CsKU<sub>2</sub>O<sub>7</sub> (P4/mmm); r2SCAN meta-GGA; electrons per atom (filled shells, Cs 5p): 5.9; band centre from the valence band top (filled shells, Cs 5p): -6.96 eV; electrons per atom (filled shells, K 3p): 6.0; band centre from the valence band top (filled shells, K 3p): -11.99 eV; electrons per atom (filled shells, U 6d): 1.7; band centre from the valence band top (filled shells, U 6d): -3.38 eV
PbN₂S₂ (P2₁2₁2₁); r2SCAN+rVV10; electrons per atom (filled shells, S 3p): 3.4; band centre from the valence band top (filled shells, S 3p): -3.72 eV
Hf<sub>3</sub>Cu<sub>4</sub>Ge<sub>2</sub> (P-62m); r2SCAN meta-GGA; electrons per atom (filled shells, Ge 4p): 3.3; band centre from the Fermi level (filled shells, Ge 4p): -3.72 eV
langasite-type La<sub>3</sub>Zn<sub>3</sub>Ge<sub>2</sub>SbO<sub>14</sub>; r2SCAN meta-GGA; electrons per atom (filled shells, Ge 4s): 0.5; band centre from the valence band top (filled shells, Ge 4s): -6.95 eV; electrons per atom (filled shells, Ge 4p): 1.0; band centre from the valence band top (filled shells, Ge 4p): -4.08 eV; electrons per atom (filled shells, Sb 5s): 0.7; band centre from the valence band top (filled shells, Sb 5s): -7.50 eV
Sc<sub>3</sub>Cu<sub>3</sub>Sb<sub>4</sub> (I-43d); r2SCAN meta-GGA; electrons per atom (filled shells, Sc 3d): 1.9; band centre from the valence band top (filled shells, Sc 3d): -2.19 eV; electrons per atom (filled shells, Cu 3d): 9.7; band centre from the valence band top (filled shells, Cu 3d): -3.80 eV; electrons per atom (filled shells, Sb 5s): 1.7; band centre from the valence band top (filled shells, Sb 5s): -9.63 eV
Y2CuAgSn2 (Pm); r2SCAN meta-GGA; electrons per atom (filled shells, Sn 5s): 1.4; band centre from the Fermi level (filled shells, Sn 5s): -7.66 eV; electrons per atom (filled shells, Sn 5p): 3.3; band centre from the Fermi level (filled shells, Sn 5p): -2.30 eV
KY(CN<sub>2</sub>)<sub>2</sub> (Pbcn); r2SCAN meta-GGA; electrons per atom (filled shells, N 2p): 4.0; band centre from the valence band top (filled shells, N 2p): -2.73 eV
MoAl2 (Cmcm); r2SCAN meta-GGA; electrons per atom (filled shells, Mo 4d): 5.7; band centre from the Fermi level (filled shells, Mo 4d): -2.12 eV; electrons per atom (filled shells, Al 3p): 2.0; band centre from the Fermi level (filled shells, Al 3p): -3.62 eV
Ba<sub>2</sub>TiTaO<sub>6</sub> (Immm); r2SCAN+U; electrons per atom (filled shells, O 2p): 5.0; band centre from the valence band top (filled shells, O 2p): -4.48 eV
HfZrAuZn (Amm2); r2SCAN meta-GGA; electrons per atom (filled shells, Zn 3d): 9.9; band centre from the Fermi level (filled shells, Zn 3d): -7.37 eV
TaCu<sub>3</sub>Po<sub>4</sub> (P-43m); r2SCAN+rVV10; electrons per atom (filled shells, Ta 5d): 4.1; band centre from the valence band top (filled shells, Ta 5d): -2.40 eV; electrons per atom (filled shells, Cu 3d): 9.7; band centre from the valence band top (filled shells, Cu 3d): -2.62 eV; electrons per atom (filled shells, Po 6p): 4.4; band centre from the valence band top (filled shells, Po 6p): -2.95 eV
Y<sub>2</sub>CrGaC (P4/mmm); r2SCAN meta-GGA; electrons per atom (filled shells, Y 4d): 2.0; band centre from the Fermi level (filled shells, Y 4d): -2.50 eV; electrons per atom (filled shells, Cr 3d): 4.8; band centre from the Fermi level (filled shells, Cr 3d): -2.46 eV; electrons per atom (filled shells, Ga 4s): 1.2; band centre from the Fermi level (filled shells, Ga 4s): -6.34 eV
BaSF (C2/m); r2SCAN meta-GGA; electrons per atom (filled shells, Ba 5p): 6.0; band centre from the valence band top (filled shells, Ba 5p): -11.93 eV; electrons per atom (filled shells, S 3p): 4.7; band centre from the valence band top (filled shells, S 3p): -2.10 eV; electrons per atom (filled shells, F 2p): 5.8; band centre from the valence band top (filled shells, F 2p): -4.38 eV
KH<sub>2</sub>C<sub>10</sub>O<sub>8</sub>S<sub>4</sub> (P-1); r2SCAN meta-GGA; electrons per atom (filled shells, K 3p): 6.0; band centre from the Fermi level (filled shells, K 3p): -12.41 eV; electrons per atom (filled shells, H 1s): 0.4; band centre from the Fermi level (filled shells, H 1s): -10.08 eV; electrons per atom (filled shells, C 2p): 2.1; band centre from the Fermi level (filled shells, C 2p): -6.53 eV
TiNi<sub>9</sub>Ga<sub>2</sub> (P4/mmm); r2SCAN meta-GGA; electrons per atom (filled shells, Ti 3d): 3.0; band centre from the Fermi level (filled shells, Ti 3d): -2.75 eV; electrons per atom (filled shells, Ni 3d): 8.8; band centre from the Fermi level (filled shells, Ni 3d): -2.04 eV; electrons per atom (filled shells, Ga 4s): 1.3; band centre from the Fermi level (filled shells, Ga 4s): -7.45 eV
Rb3Sc2PaTe6 (C2/m); r2SCAN+rVV10; electrons per atom (filled shells, Rb 4p): 6.0; band centre from the Fermi level (filled shells, Rb 4p): -12.90 eV; electrons per atom (filled shells, Sc 3d): 1.7; band centre from the Fermi level (filled shells, Sc 3d): -3.14 eV; electrons per atom (filled shells, Pa 6d): 2.5; electrons per atom (filled shells, Pa 5f): 1.9
HfCuGa (P63mc); r2SCAN meta-GGA; electrons per atom (filled shells, Hf 5d): 3.1; band centre from the Fermi level (filled shells, Hf 5d): -2.46 eV; electrons per atom (filled shells, Cu 3d): 9.6; band centre from the Fermi level (filled shells, Cu 3d): -3.68 eV; electrons per atom (filled shells, Ga 4s): 1.2; band centre from the Fermi level (filled shells, Ga 4s): -7.06 eV
LiY<sub>3</sub>GeS<sub>7</sub> (P6<sub>3</sub>); r2SCAN meta-GGA; electrons per atom (filled shells, Y 4d): 1.7; electrons per atom (filled shells, Ge 4s): 1.2; band centre from the valence band top (filled shells, Ge 4s): -9.94 eV; electrons per atom (filled shells, Ge 4p): 2.2; electrons per atom (filled shells, S 3p): 4.7; band centre from the valence band top (filled shells, S 3p): -2.09 eV
WCrPt<sub>6</sub> (P4/mmm); r2SCAN meta-GGA; electrons per atom (filled shells, W 5d): 4.7; band centre from the Fermi level (filled shells, W 5d): -4.13 eV; electrons per atom (filled shells, Cr 3d): 4.9; band centre from the Fermi level (filled shells, Cr 3d): -1.79 eV; electrons per atom (filled shells, Pt 5d): 8.9; band centre from the Fermi level (filled shells, Pt 5d): -3.97 eV
AuIrSe<sub>4</sub> (P2/m); r2SCAN meta-GGA; electrons per atom (filled shells, Au 5d): 9.3; band centre from the valence band top (filled shells, Au 5d): -4.81 eV; electrons per atom (filled shells, Ir 5d): 7.7; band centre from the valence band top (filled shells, Ir 5d): -3.03 eV; electrons per atom (filled shells, Se 4p): 4.3; band centre from the valence band top (filled shells, Se 4p): -3.77 eV
WPd<sub>5</sub>Ag<sub>2</sub> (I4/mmm); r2SCAN meta-GGA; electrons per atom (filled shells, W 5d): 4.7; band centre from the Fermi level (filled shells, W 5d): -3.50 eV; electrons per atom (filled shells, Pd 4d): 9.3; band centre from the Fermi level (filled shells, Pd 4d): -3.29 eV; electrons per atom (filled shells, Ag 4d): 9.9; band centre from the Fermi level (filled shells, Ag 4d): -4.46 eV
La<sub>8</sub>Sn<sub>2</sub>Ge (C2/m); r2SCAN meta-GGA; electrons per atom (filled shells, Sn 5p): 2.8; band centre from the Fermi level (filled shells, Sn 5p): -2.00 eV; electrons per atom (filled shells, Ge 4s): 1.3; band centre from the Fermi level (filled shells, Ge 4s): -8.18 eV; electrons per atom (filled shells, Ge 4p): 2.8; band centre from the Fermi level (filled shells, Ge 4p): -2.11 eV
thallous cobaltinitrite (Tl<sub>3</sub>Co(NO<sub>2</sub>)<sub>6</sub>) (Fm-3); r2SCAN+U; electrons per atom (filled shells, N 2p): 2.5; band centre from the valence band top (filled shells, N 2p): -7.98 eV; electrons per atom (filled shells, O 2p): 4.4; band centre from the valence band top (filled shells, O 2p): -4.52 eV
NbW<sub>3</sub> (P4/mmm); r2SCAN meta-GGA; electrons per atom (filled shells, Nb 4d): 4.3; band centre from the Fermi level (filled shells, Nb 4d): -2.54 eV; electrons per atom (filled shells, W 5d): 4.9; band centre from the Fermi level (filled shells, W 5d): -2.62 eV